Calculated properties

## amorphous 2:1:3 indium-gallium-zinc oxide, O atom (bonded to 4 Zn; 3.06 Å from the defect) at an O vacancy holding two H (charge +2; as one H on metal and a hydroxyl; the missing O was bonded to 1 Ga and 3 Zn; nearest metals Zn at 1.9 Å, Zn at 2.0 Å, Zn at 2.3 Å, Ga at 3.1 Å and Zn at 3.4 Å)
DFT (r2SCAN) results
remark: not checked against measurements; a learned potential made the glass; without the cell's charged background, about 0.2 eV higher per unit of positive charge; with the core hole its sign may differ
O 1s binding energy shift in the initial-state approximation, relative to the O mean in the pristine film: -0.10 eV
initial-state ΔBE(O 1s) vs. the same atom without the defect: 0.11 eV

## anatase TiO₂ (I41/amd) containing 4.6×10²⁰ cm⁻³ substitutional Zr on Ti sites (1.56% site fraction), neutral dopants in a periodic supercell, undoped r2SCAN lattice parameters, without SOC
DFT (r2SCAN) results
remark: not checked against measurements
ratio of free-carrier concentration in the host bands to dopant concentration: 0.00

## low-density a-InGaZnO₄ model with ρ = 4.75 g·cm⁻³, Zn atom (bonded to 4 O; 3.18 Å from the defect) at an O vacancy (charge +2; the missing O was bonded to 1 In and 3 Zn; nearest metals Zn at 2.0 Å, Zn at 2.5 Å, In at 2.5 Å, Zn at 2.9 Å and Zn at 3.2 Å)
DFT (r2SCAN) results
remark: such values missed their lab check; a learned potential made the glass
C_Q (e²qQ/h) of ⁶⁷Zn: 37.7 MHz
EFG asymmetry parameter η: 0.19

## m-HfO₂, Ba_Hf–Zr_Hf center, charge -1, spin 1/2, about C1 symmetry, nucleus: Hf with 7 O at 2.04 to 2.21 Å, 2.16 Å from the atom with the most spin
hybrid DFT (HSE06) results
remark: this charge is never the stable one
Voronoi spin population of the atom: -0.007 electrons
p contribution to the site's PAW-sphere spin magnetisation: -0.001 electrons
integrated d spin density inside the atomic PAW sphere: -0.006 electrons

## substrate-free ZrO₂ film 5 cation layers thick, cut parallel to the (211) plane of the antipolar Pbca crystal, Miller indices referred to a 10.1 × 5.3 × 5.1 Å cell, 3 HF adsorbed per 91 Å² surface cell on each side
PBEsol on r2SCAN+rVV10 geometries results
remark: not checked against measurements
surface formation energy (mean of both faces, relative to the crystal and free HF at 0 K): 0.2 J/m2
relative energy (references: bulk monoclinic P21/c and free HF, 0 K): 102.2 meV per cation
ΔE_bulk of the parent phase relative to the m-phase (P21/c): 41.0 meV per cation
E_ads per HF on the clean slab (negative if exothermic): -1.852 eV

## subsurface interstitial S under the stepped Ir(211) surface, 1.4 S atoms/nm², most stable site 2.15 to 4.3 Å deep
RPBE on rescaled rev-vdW-DF2 geometries results
remark: the same calculation in rev-vdW-DF2 missed its lab check on pure metals; metastable, as a structure with a displaced host atom lies over 1 eV lower
S incorporation energy referenced to gaseous H₂S minus H₂ (negative means exothermic): 4.85 eV
energy relative to the adsorbed state S*: 6.89 eV

## amorphous SiO₂ surface with an OH density of 4.1 nm⁻², reaction O-H* + O-GeF3* → (O)2GeF2* + HF (later ligand exchange; following O-H* + GeF4 → O-GeF3* + HF; the grafted Ge is bonded to one O and one OH of the surface), 1.45 nm² surface cell
RPBE//r2SCAN+rVV10 results
remark: not checked against measurements; one patch of a glass that a learned potential made
net reaction energy to the desorbed, separated products: 0.28 eV
reaction energy to the adsorbed products, before desorption: 0.36 eV
desorption energy of the gaseous product: -0.08 eV

## Ga₇AlAs₈ [F4̄3m], Bi_Ga defect, chemically ordered alloy, 4a site, 4 As neighbors, mean bond length 2.46 Å
hybrid DFT (HSE06) results
max. stable charge state q: 2 e
minimum stable charge q_min: 0.00 e

## TiAlN₂ [I4₁/amd], one B atom captured by the Ti monovacancy
RPBE on rescaled r2SCAN geometries results
remark: not checked against measurements; the lone vacancy reconstructs, with one Al atom moved from its own site to a site of Ti
common logarithm of the vacancy content per matrix atom that puts half of the B in B–vacancy complexes at 100 °C: -48.8
common logarithm of the vacancy content per matrix atom that puts half of the B in B–vacancy complexes at 400 °C: -27.1
common logarithm of the vacancy content per matrix atom that puts half of the B in B–vacancy complexes at 800 °C: -17.0

## Mg₃CdTe₄ [P4̄3m], As_Te defect, chemically ordered alloy
DD-RSH-CAM results
As–Te nearest-neighbour bond length for charge +3: 2.60 angstrom
off-centre displacement of the As atom at charge +3: 1.71 angstrom
As–Mg nearest-neighbour bond length for charge +1: 2.57 angstrom
off-centre displacement of the As atom at charge +1: 0.89 angstrom
As–Mg nearest-neighbour bond length for charge 0: 2.62 angstrom
off-centre displacement of the As atom at charge 0: 0.12 angstrom

## tetragonal SrTiO₃, Re_Ti defect, charge 0, spin 3/2, about C4h symmetry
DD-PBE0 on HSE06 geometries results
remark: some of the distortion may be the host's own
total spin population on the O atoms: 0.66 electrons
total spin population on the Re atoms: 1.86 electrons
total spin population on the Sr atoms: 0.03 electrons
total spin population on the Ti atoms: 0.46 electrons

## GaP, S_P–V_Ga center, charge -2, atom: S with 3 Ga at 2.35 Å, part of the defect
PBEsol ΔSCF on r2SCAN geometries results
remark: such values missed their lab check, which had only other elements; one k-point can split like atoms by about 0.3 eV
S 2p core-level binding energy shift relative to substitutional S on the P site in charge state +1: -1.36 eV

## TaP [I4₁md], freestanding 1.14 nm (001) film, 8-atomic-layer asymmetric slab, ordered H adsorption on the Ta-terminated top side at 9 × 10¹⁴ atoms/cm², 300 K, conduction along the low-conductance in-plane <100> axis
RPBE on rescaled r2SCAN geometries results
remark: not checked against measurements
ballistic electrical conductance per unit width with a rigid -0.2 eV shift of the Fermi level: 4.78 G₀/nm
ballistic electrical conductance per unit width with a rigid -0.1 eV shift of the Fermi level: 4.63 G₀/nm
ballistic electrical conductance per unit width with a rigid +0.1 eV shift of the Fermi level: 3.67 G₀/nm
ballistic electrical conductance per unit width with a rigid +0.2 eV shift of the Fermi level: 2.46 G₀/nm

## clean (0001) surface of β-Si₃N₄, surface N atom (bonded to H and 2 Si; 0.3 Å below the adsorbate-free surface's top heavy atom; one of 2 alike) beside reacted SiH3(NiPr2) (split into C6H14NSi (on N and Si), H (on Si) and 2 × H (on N)), at a coverage of 0.67/nm²
r2SCAN ΔSCF on r2SCAN+rVV10 geometries results
remark: its lab check passed, but had no case like this; the surface is metastable, as it has a lower form; other products may be lower
binding energy Eb of the nitrogen 1s level with respect to the vacuum level of the surface without adsorbates (calibrated to one measured line): 403.17 eV
N 1s binding energy shift relative to the substrate peak: 0.53 eV
N 1s initial-state shift vs. the substrate line: 0.07 eV
ΔBE_final(N 1s) vs. substrate peak: 0.46 eV

## AlN(0001) with H background coverage around the reaction site, reaction GeH4(g) + NH2* → NH(GeH3)* + H2(g) (exchange with a surface group; the two bonds swap partners) at a surface Al atom, three out of four top-layer atoms carry H, as does an Al next to the site, 1.00 nm² simulation cell
transition-state theory on rev-vdW-DF2//r2SCAN+rVV10 results
remark: not checked against measurements; a higher saddle may lie on the way; a lower path may exist; the surface rearranged as it relaxed
log10(rate/s⁻¹) per free site from the gas at 1 Torr, 1100 °C: -5.7
log10(rate/s⁻¹) per free site from the gas at 1 Torr, 1350 °C: -4.2
log10(rate/s⁻¹) per free site from the gas at 1 Torr, 1600 °C: -3.1
log10[k(1100 °C)/s⁻¹], starting from the adsorbed state: 0.5
log10[k(1350 °C)/s⁻¹], starting from the adsorbed state: 2.3
log10[k(1600 °C)/s⁻¹], starting from the adsorbed state: 3.6

## the gas-phase oxidative addition Ir(CH2CHCH2)(CO)2 + SiH4 → IrH(CH2CHCH2)(SiH3)(CO)2
transition-state theory with Eckart tunneling on ωB97M-V//ωB97X-D3(BJ) results
remark: this method missed its lab check on rates; overstated, as the saddle lies below the reactants; may be far slower at low pressure
log10 of the high-pressure-limit rate constant (cm³ molecule⁻¹ s⁻¹) at 100 °C: -13.1
log10 of the high-pressure-limit rate constant (cm³ molecule⁻¹ s⁻¹) at 200 °C: -13.0
log10 of the high-pressure-limit rate constant (cm³ molecule⁻¹ s⁻¹) at 300 °C: -12.9
log10 of the high-pressure-limit rate constant (cm³ molecule⁻¹ s⁻¹) at 400 °C: -12.8

## amorphous ternary oxide containing gallium and zinc in a mole ratio of 1 to 2, Zn atom (with a share of the trapped electrons; neighbours O at 1.95, 1.97 and 2.07 Å; nearest metal Zn at 2.48 Å; 1.73 Å from the defect) at an O vacancy (charge 0; the missing O was bonded to 4 Zn; nearest metals Zn at 1.4 Å, Zn at 1.4 Å, Zn at 1.7 Å, Zn at 3.1 Å and Zn at 3.4 Å)
DFT (r2SCAN) results
remark: a learned potential made the glass
additional s electron count in the atom's sphere compared with its defect-free value: 0.06

## AB-type thermal ALD of Rh on Rh(111) (A = [RhCl(PF₃)₂]2, B = CH₃CH₂OH), doses: 10 Pa for 2 s then 100 Pa for 10 s, with 5 s purges
a mean-field microkinetic model on rev-vdW-DF2 (worse than guessing on published processes) results
remark: this model missed its lab check; no growth of Rh; that may be false, as this functional puts deposition too far uphill
net areal density of Rh atoms added per cycle at 300 °C: 0.021 atoms/nm²

## InN, Ptᵢ defect
DFT (r2SCAN) results
Bader charge of the Pt atom in charge state +2: 0.15 e
Bader charge of the Pt atom in charge state +1: -0.13 e

## reaction Ru(CH2CHCHCH2)(PhEt)* → Ru(PhEt)* + CH2CHCHCH2* on Ru(0001) precovered with 3.8 NH per nm², 1.59 nm² cell, PhEt: ethylbenzene
rev-vdW-DF2 results
remark: the barrier may be far too high, as the path may not begin at the reactant's lowest pose; DFT didn't follow the whole path
transition-state Ru–C bond length for the bond being broken: 2.78 angstrom
magnitude of the imaginary frequency at the transition state in the rigid-slab approximation: 39 cm^-1
net QTAIM charge on the adsorbate in the transition state: -0.66 e
ZPE difference between transition state and initial state: -0.01 eV

## hexagonal 2H-MoSe₂ (P63/mmc) with Se sites 1% occupied by O (3.2×10²⁰ dopants/cm³), bulk layered compound, periodic impurities in the neutral charge state, lattice vectors from r2SCAN+rVV10 before doping, SOC off
r2SCAN on r2SCAN+rVV10 geometries results
remark: not checked against measurements
ratio of free-carrier concentration in the host bands to dopant concentration: 0.00

## the gas-phase dissociation Nb(SiMe3)Cl4 → NbCl4 + SiMe3
PBE0-D3(BJ)//ωB97X-D3(BJ) results
remark: not checked against measurements
bond dissociation energy at 0 K: 1.57 eV

## Ca:Hf₀.₅Zr₀.₅O₂ in the antipolar Pbca phase, 6.25 cation% Ca, with compensating V_O on 3.12% of O sites, in-plane lattice fixed to the polar phase's (111) plane at +2% biaxial strain, most stable orientation of this phase, one Hf₁₅Zr₁₅Ca₂O₆₂ special quasirandom structure
DFT (r2SCAN) results
remark: not checked against measurements
relative energy with respect to the ferroelectric Pca2_1 film: -5.9 meV per formula unit

## NiSi [Pnma], Niᵢ defect
DFT (r2SCAN) results
remark: not checked against measurements; the path runs obliquely to this direction
activation volume for migration along the a axis: 0.2 Å3
attempt frequency for hops along the a axis (Vineyard theory): 52 THz
magnitude of the imaginary frequency at the saddle point for migration along a: 2.8 THz

## InP, P_In–Si_In center, charge +2, spin 1/2, about Cs symmetry, nucleus: P with 1 Si at 2.29 Å and 3 In at 2.62 Å, 3.78 Å from the atom with the most spin
hybrid DFT (HSE06) results
remark: the isotropic part lacks core polarization
³¹P Fermi contact hyperfine constant: 63.9 MHz
b(³¹P) (A∥ = a + 2b): 10.3 MHz

## reaction Ti(CH3CH(CH3)O)4* → Ti(CH3CH(CH2)O)(CH3CH(CH3)O)3* + H* on Si/Ti-terminated Ti5Si3(0001)
harmonic transition-state theory on RPBE//rev-vdW-DF2 results
remark: the program warned about an electronic state
log10 k_fwd (s⁻¹) at 200 °C: 0.4
log10 k_fwd (s⁻¹) at 300 °C: 2.5
log10 k_fwd (s⁻¹) at 400 °C: 4.0
common logarithm of the rate constant of the back reaction in s⁻¹ per site, at 300 °C and unit coverages: -2.7
log10 of the fraction of gas-phase collisions with the surface that lead to reaction at 300 °C: -12.5

## wurtzite AlN with 16.7% Ca and 16.7% Ge on the cation sublattice, zero stress, single Al₃₂Ca₈Ge₈N₄₈ SQS, homogeneous polarization switching via the nonpolar h-BN-like phase
HSE06 on r2SCAN+rVV10 geometries results
remark: not checked against measurements
ΔEsw (switching barrier): 302.7 meV per formula unit

## amorphous 1:2:1 indium-gallium-zinc oxide, Zn atom (bonded to 4 O at 1.97 to 2.07 Å), sample 5, generated by quenching, no defect introduced
r2SCAN with semicore states results
remark: such values missed their lab check; a learned potential made the glass
C_Q (e²qQ/h) of ⁶⁷Zn: 16.6 MHz

## a free-standing (010) film of 6 cation layers cut from non-polar orthorhombic (Pbcn) Hf0.5Zr0.5O2, indexed on a 4.9 × 5.7 × 5.2 Å cell, Hf and Zr in alternate planes, bare
LDA on r2SCAN+rVV10 geometries results
remark: not checked against measurements; it may have no barrier to the lower form; only metastable
surface formation energy (mean of both faces): 1.5 J/m2
energy difference E − Em (m: bulk monoclinic P21/c phase): 603.7 meV per cation
absolute vacuum-level difference between the two surfaces: 0.28 eV

## CH₃N* → CH₂N* + H* step on the (001) face of Al/Cu-terminated η2-CuAl, indexed with b < c < a
r2SCAN+rVV10//rev-vdW-DF2 results
remark: the same calculation in rev-vdW-DF2 missed its lab check
Ea from the adsorbed reactant: 0.38 eV

## Co₂Si [Pnma], chemical (antisite) disorder, chemical long-range order 0.91 (1 ordered, 0 random), started with aligned moments, no lattice vibrations, averaged over all directions, both spin channels combined as parallel resistors
PBEsol + Kubo-Greenwood results
remark: not checked against measurements; may be somewhat high, as the method gives the perfect crystal a resistivity too; spin mixing could raise it; unreliable and perhaps mostly an artifact, as the method gives even the perfect crystal a sizable resistivity; the host has few or slow carriers, so it may be off severalfold; any ferromagnetism of this host is weak, and may not be real
ρ0: 132 μΩ-cm

## N_3≡Ge configuration, Ge substituting for the dangling-bond Ga, near the interface of Si₃N₄ on the polar GaN faces, 0.6 Å inside GaN from interface 1, Si₃N₄/GaN on the (0001) Ga face
hybrid DFT (HSE06) results
remark: one site in one model
total spin moment in charge state +1: 1 μ_B
minimum bond length at the Ge atom (Ge–N bond), charge state +1: 1.882 angstrom
IAO charge of the Ge atom, charge state +1: 0.95 e
largest Hirshfeld-projected spin on any one atom, an Ge atom, charge state +1: 0.50 μ_B